Calculated properties

a tetragonal WZrO₄(110) slab [#141] (film 3.5 angstroms in thickness) was studied in DFT-PBEsol, where its density of states N(E) averaged over approximately EF ± 0.2 eV equals 0.620 states/eV per atom.

A Pb substitutional on In (Pb_{In}) (site 3 of 4) in monoclinic BiIn₄Ag [#6] (dopant: Pb, 25%) was studied in LDA (VWN), where its density of states N(E) averaged over approximately EF ± 0.4 eV equals 0.442 states/eV per atom.

Within DFT-PBEsol, a (100) surface slab of rubidium copper trifluoride (RbCuF₃) (≈12 Å thick, F → H substitution at the outermost F sites) is found to have a workfunction of 4.67 eV.

Within BEEF-vdW, a neutral S vacancy (site 4 of 4) in Cd4ZnS4Te [Imm2] (30-atom cell, from the pure elements) (remark: doubtful: it includes the strain energy of another functional's geometry) is found to have an energy of formation of 2.35 eV.

Within DFT-PBEsol, a (110) surface slab of Bi₄CuAu₅ (thickness ≈ 12 Å) is found to have a density of states N(E) averaged over approximately EF ± 0.2 eV of 0.496 states/eV per atom.

Within rVV10, a neutral vacancy on the S sublattice (V_{S}) (site 1 of 3) in trigonal SnTaS₃Se [#156] (supercell size: 24 atoms, reference: pure elements) is found to have an energy of formation of 3.01 eV.

a trigonal Au₂Pt₇(0001) slab [#162] (film 6.9 angstroms in thickness) was studied in DFT-PBEsol, where its surface formation energy equals 1.82 J m⁻².

triclinic BaI₄ [#2] was studied in PET-OMAD-S (machine-learned potential), where its heat of formation equals -1.26 eV per atom.

A 2D sheet of hexagonal FGT (Fe₃GeTe₂) [#194] (2-layer-thick film) was studied in TM, where its total magnetic moment per atom equals 1.08 μB/atom.

a trigonal Y₂BaS₃(101̄0) slab [#164] (film 3.4 angstroms in thickness) was studied in DFT-PBEsol, where its computed energy band gap equals 0.00 eV.

Within TM, monoclinic MoVS₂Se₂ [#8] is found to have a total magnetic moment per atom of 0.14 μB/atom.

a rhombohedral Ge₂Te₃(112̄0) slab [#166] (film 8.1 angstroms in thickness) was studied in WC, where its density of states N(E) averaged over approximately EF ± 0.2 eV equals 0.301 states/eV per atom.

A neutral vacancy on the Zr sublattice (V_{Zr}) (site 1 of 2) in triclinic Ti₃Zr₄N₇ [#2] (supercell size: 28 atoms, reference: pure elements) was studied in PET-MAD-S 1.6 (machine-learned potential), where its energy of formation equals 2.87 eV.

Within HSE06+D3(BJ), BSeS [P-1] is found to have a computed largest energy gap near the Fermi level of 2.686 eV and a computed ε(lowest unoccupied) − ε(highest occupied) of 2.686 eV.

Within SCAN0, orthorhombic Mo₂S₃Te [#25] is found to have a computed largest energy gap near the Fermi level of 1.579 eV and a computed ε(lowest unoccupied) − ε(highest occupied) of 1.579 eV.

Within DFT-HSE06, monoclinic AlCdCuS₃ [#8] is found to have an atomic volume of 20.7 A^3/atom.

Within DFT-r2SCAN, a monoclinic Ga₂Au₄Y₃(010) slab [#12] (film 6.8 angstroms in thickness) is found to have a density of states N(E) averaged over approximately EF ± 0.2 eV of 0.549 states/eV per atom.

Within DFT-r2SCAN, a neutral Bi antisite on the Sn site (Bi_{Sn}) in tetragonal BiSn₂In₉ [#123] (periodic cell with 24 atoms) (remark: doubtful: the cells may differ in a second way, such as a distortion that only some of them made, so their differences needn't come from the stated change) is found to have a density of states N(E) averaged over approximately EF ± 0.4 eV of 0.469 states/eV per atom.

Within DFT-PBEsol, hexagonal AgCs₃O [#194] is found to have a heat of formation of -0.61 eV per atom.

Ge substituting for Ga (site 6 of 7) in Ga7AlP2As6 [R3m] (1 in 21) was studied in PBEsol+D3(BJ), where its computed largest energy gap near the Fermi level equals 0.515 eV and its computed ε(lowest unoccupied) − ε(highest occupied) equals 0.000 eV.

A Te substitutional on As (Te_{As}) (site 2 of 2) in trigonal Ga₃As₂Sb [#157] (site fraction 1/12) was studied in PBEsol+D3(BJ) (remark: doubtful: it includes the strain energy of another functional's geometry), where its substitution energy equals 0.61 eV.

Within r2SCAN+SOC, tetragonal Al₃Pt₄Ca₂Si [#115] is found to have a density of states N(E) averaged over approximately EF ± 0.4 eV of 0.433 states/eV per atom.

trigonal Y₃PS₂ [#164] was studied in DFT-r2SCAN, where its unit-cell parameter a equals 3.946 Å and its c lattice constant equals 9.658 Å.

Within PBEsol+DMFT, orthorhombic VMoW₂O₈ [#35] (remark: doubtful: the result may owe much to the strain of another method's geometry) is found to have a long-time d-shell moment in the paramagnet (maximum over sites) of 0.772 μB and a highest instantaneous on-site magnetic moment of the d electrons of 1.747 μB.